Simulation summary

| Formula | Space group | Theory | min. optical phonon freq. at Γ (imag. as negative) [cm⁻¹] |
|---|---|---|---|
| MoWSi4 | Cmmm | r2SCAN | 185.8 |
| CuNiCo | P4mm, #99 | PBEsol | 103.5 |